DFT results

otherwise clean Ge(001)-(2×1) surface, reaction SiH3* → SiH2* + H* (decomposition of an adsorbed fragment; the group's H moves to a surface Ge atom that is bonded to its site, and its Si atom bonds to a surface Ge atom that is bonded to its site) at neighbouring atoms of two dimers in one row (Ge-SiH3 and Ge-H), cell cross-section 2.56 nm² parallel to the surface | RPBE//r²SCAN+rVV10 (remark: r2SCAN+rVV10 missed its lab check on barriers; a state with two lone dangling bonds may have a lower, spin-polarized form) | activation energy: 0.76 eV | energy barrier of the reverse step: 0.26 eV
substrate-free HfO2 film with a thickness of 2 cation layers, cut parallel to the (100) plane of the polar Pca21 crystal, polar axis: c, adsorbed H2O: 2 per face, cell area: 25 Å² | LDA on r²SCAN+rVV10 geometries (remark: the same calculation in r2SCAN+rVV10 missed its lab check) | surface energy γ (mean of both faces, relative to the crystal and free H2O at 0 K): -0.49 J/m²
bare Mo(110), bis(ethylbenzene)molybdenum adsorbed on a full inhibitor layer of pyridine (bound by pyridine → C5H4N* + ½ H2; 4.6 per nm²), 1.54 nm² cell | r²SCAN+rVV10 | closest C···H contact, C of the molecule to H of an inhibitor: 2.56 Å | Δz of the precursor's Mo from the undisturbed layer's top heavy atom, positive above it: 3.2 Å | net Bader charge on the adsorbed molecule: 0.01 e
am-InGaZnO4, Ga atom (bonded to 4 O; 2.78 Å from the defect) at interstitial H (charge -1; as H on metal; nearest metals In at 1.9 Å, In at 1.9 Å, Ga at 2.8 Å, Ga at 2.8 Å and Zn at 3.2 Å) | HSE06 on r²SCAN geometries (remark: such values missed their lab check; a learned potential made the glass; usually not the lowest form at this charge; includes a lasting rearrangement of the glass) | NQCC C_Q for Ga-71: -11.4 MHz
amorphous phase of In-Ga-Zn-O with 4:2:3 cation stoichiometry, O atom (bonded to 2 In, 1 Ga and 1 Zn; 2.27 Å from the defect) at an O vacancy (charge +2; the missing O was bonded to 2 In, 1 Ga and 1 Zn; nearest metals Zn at 2.0 Å, In at 2.2 Å, Ga at 2.3 Å, In at 2.6 Å and Zn at 3.1 Å) | DFT (r2SCAN) (remark: such values missed their lab check; a learned potential made the glass) | NQCC C_Q for ¹⁷O: 3.27 MHz | η_Q: 0.14
Y-doped layered hexagonal GaN (8.33% of cation sites, layers held flat), 0% biaxial strain relative to the wurtzite phase's (0001) plane, one Ga44Y4N48 SQS cell | DFT (r2SCAN) (remark: not checked against measurements) | unit-cell parameter a: 3.239 Å | unit-cell parameter c: 5.193 Å
purple plague (Fm-3m, no. 225), Cl interstitial, at 1 bar Cl2, assuming no compound formation | r²SCAN+rVV10 on rescaled r²SCAN geometries (remark: not checked against measurements) | log₁₀ c_eq (dissolved Cl atoms per host atom, T = 100 °C): -32.2 | log₁₀ c_eq (dissolved Cl atoms per host atom, T = 400 °C): -19.3 | log₁₀ c_eq (dissolved Cl atoms per host atom, T = 800 °C): -13.2
amorphous phase of In-Ga-Zn-O with 2:1:1 cation stoichiometry, O atom (bonded to 1 Ga and 3 Zn; 3.33 Å from the defect) at an O vacancy holding two H (charge +2; as one H on metal and a hydroxyl; the missing O was bonded to 2 Ga and 1 Zn; nearest metals Ga at 1.8 Å, Ga at 1.9 Å, Zn at 2.1 Å, Ga at 2.5 Å and Ga at 3.7 Å) | HSE06 on r²SCAN geometries (remark: such values missed their lab check; a learned potential made the glass) | NQCC C_Q for ¹⁷O: 2.68 MHz
Al (Fm-3m), Cd on Al's site at the coherent twin boundary on (111) | PBEsol on rescaled r²SCAN geometries (VASP) (remark: not checked against measurements) | segregation energy at the site closest to the fault plane (negative = bound): -0.024 eV
an isolated pair of neutral Al atoms, lowest electronic state found, head-on collision, by centre-of-mass energy | scalar-relativistic ωB97M-V (remark: not checked against measurements) | r_min(E = 1 eV): 1.892 Å | r_min(E = 3 eV): 1.743 Å | r_min(E = 10 eV): 1.472 Å | r_min(E = 30 eV): 1.135 Å | r_min(E = 100 eV): 0.813 Å | r_min(E = 300 eV): 0.594 Å
a-SiN:H ([H] = 20 at.%, cell composition Si44N62H26), one He atom, one cell's bottleneck, 6 Si/6 N ring, center 1.3 Å from nearest undisplaced glass atom, min. contact He–H 1.67 Å | r²SCAN+rVV10 (remark: not checked against measurements; the glass is a bond-switching model) | permeation activation energy E_P (maximum along the most favorable pathway through the glass, measured from the free gas): 1.15 eV | activation energy for diffusion, from the most stable site to the top of the easiest path through the glass: 1.19 eV | ZPE-corrected minus uncorrected permeation barrier: 0.07 eV
an isolated pair of neutral V and Cu atoms, lowest electronic state found, relative to the separate atoms | scalar-relativistic ωB97M-V (remark: not checked against measurements) | interaction energy at a separation of 0.2 Å: 12067.1 eV | interaction energy at a separation of 0.25 Å: 7316.3 eV | interaction energy at a separation of 0.3 Å: 4712.0 eV | interaction energy at a separation of 0.35 Å: 3206.1 eV | interaction energy at a separation of 0.4 Å: 2282.1 eV | interaction energy at a separation of 0.45 Å: 1616.7 eV
amorphous phase of In-Ga-Zn-O with 1:3:6 cation stoichiometry, Zn atom (bonded to 3 O; to 4 O without the defect; 1.62 Å from the defect) at an O vacancy (charge 0; the missing O was bonded to 1 Ga and 3 Zn; nearest metals Ga at 1.6 Å, Zn at 1.6 Å, Zn at 1.9 Å, Zn at 2.5 Å and Zn at 3.3 Å) | DFT (r2SCAN) (remark: not checked against measurements; a learned potential made the glass; with the core hole its sign may differ) | initial-state contribution to the Zn 1s binding energy shift from the average over Zn atoms in the defect-free film: 1.02 eV | initial-state chemical shift of the Zn 1s XPS binding energy from the same atom's defect-free value: 0.77 eV
gaseous Al(SiH3)Cl2 | PBE0-D3(BJ) | magnitude of the dipole moment: 1.55 D | ε_HOMO: -8.33 eV | calculated E_gap (HOMO-LUMO): 6.43 eV | zero point energy: 72.5 kJ/mol | standard molar entropy at 298 K: 348 J/(mol K) | harmonic ν̃ of the most intense IR band: 848 cm-1
a free-standing (111) film of 3 cation layers cut from polar orthorhombic (Pca21) Hf0.5Zr0.5O2, polar axis c, Hf and Zr in alternate planes, bare | one-shot HSE06 on r²SCAN+rVV10 orbitals and geometries (remark: not checked against measurements; the k-mesh can miss a band edge) | ionization energy I at the face with positive polarization charge: 7.08 eV | ionisation energy at the polarisation's negative face: 7.96 eV | electron affinity of the positive polar surface: 2.09 eV | E_ea (negatively polarised face): 2.96 eV | calculated energy gap (counting any surface states): 5.00 eV
zircon-type hafnium silicate, H interstitial, charge 0, spin 1/2, about C2 symmetry, nucleus: Si with 4 O at 1.63 to 1.64 Å, 1.91 Å from the atom with the most spin, mean of 2 alike | r²SCAN on HSE06 geometries (remark: this charge is never the stable one) | net spin within the atom's Voronoi cell: 0.000 electrons
wurtzite ZnO alloyed with Mg at 50% of the cation sites, single-domain, fully relaxed Zn24Mg24O48 supercell, one special quasi-random structure | DFT (r2SCAN) (remark: the same calculation in r2SCAN+rVV10 missed its lab check) | piezoelectric strain coefficient d33: 16.0 pm/V | piezoelectric strain coefficient d31: -7.1 pm/V | piezoelectric strain coefficient d15: -9.4 pm/V | d33,f piezo coefficient of a clamped thin film (c-axis direction): 8.06 pm/V
(CH3)3CN-covered Si-terminated (10-11) surface of hexagonal MoSi2, 1.78 nm² of surface per periodic cell | rev-vdW-DF2 (remark: not checked against measurements; the surface itself rearranges; may be far too high, as forms that rebuild the surface were set aside) | mean energy of formation per adspecies at a surface density of 4.5 nm⁻², relative to CH4(g), NH3(g) and H2(g): 2.72 eV
gas-phase dissociative electron attachment e⁻ + tBu-amd → (CH3)3CNCNC(CH3)3 + CH3⁻, parent molecule: the neutral radical of the N,N'-di-tert-butylacetamidinato ligand | ωB97M-V//ωB97X-D3(BJ) (remark: not checked against measurements) | 0 K thermochemical limit for the reaction: 0.60 eV
wurtzite aluminum nitride, substitutional Fe impurity at the Al site, orientation-averaged, defect charge -1, spin moment 4 μ_B, concentration 1·10²⁰ cm⁻³, neglecting scattering by free electrons and holes | HSE06 (partly with r²SCAN force constants) + T-matrix and Boltzmann transport (remark: the same calculation in r2SCAN missed its lab check on dopants that give free carriers; the defect's scattering is probably a little low; leaves out scattering by the defect's spin or reorientation) | κ_L reduction at 300 K: 58 % | 1/κ_defective − 1/κ_pristine at 300 K: 4.1 m K/kW
phosphosilicate glass (PSG) with P:Si = 1:8 (Si32P4O74 model), reaction Si-O + HF → Si-F + H-O of one molecule with one Si-O bond, one typical bond, r = 1.6 Å, θ(Si–O–Si) = 156°, nearest neighbors of attacked Si: 4 O, of leaving O: 2 Si | r²SCAN+rVV10 (remark: this method missed its lab check on reaction energies; the glass is a bond-switching model) | reaction energy ΔE referenced to the isolated molecule and the bare glass, negative if favorable: 0.06 eV
gas-phase reaction PH2(OiPr) → PH3 + Me2CO | ωB97M-V//PBE0-D3(BJ) (remark: not checked against measurements) | ΔH‡ (298 K), one step: 305.6 kJ/mol | G_TS − G_reactants at 298 K and 1 bar, single step: 307 kJ/mol | G_TS − G_reactants at 500 K and 1 bar, single step: 308 kJ/mol | G_TS − G_reactants at 700 K and 1 bar, single step: 308 kJ/mol
4H-SiC(11-20) with H on all other sites, reaction H(g) + NH2* → NH* + H2(g) (abstraction by a radical) at a surface Si atom, neighbouring C site occupied by H, cell area 1.07 nm² | HSE06-D3(BJ)//r²SCAN+rVV10 (remark: not checked against measurements) | E_ads before reaction (negative = bound): -0.01 eV | reaction energy after desorption of the gaseous product, relative to the separated reactants: 0.32 eV | reaction energy ΔE, separated reactants → adsorbed products (before desorption): 0.24 eV | desorption energy of the gas-phase product: 0.08 eV
Rh4 cluster on Ti(0001), lowest-energy flat-lying configuration | DFT-PBEsol (remark: includes a change of the slab's own moment; the program warned about an electronic state; the slab's magnetism may be an artefact) | shortest Rh-Rh distance in the cluster: 2.71 Å | shortest interatomic distance to Ti in the surface: 2.29 Å | cluster net spin magnetic moment from Hirshfeld analysis: 0.0 Bohr magnetons | binding energy of the cluster to the surface, relative to the free cluster in the same frozen geometry (positive if bound): 23.79 eV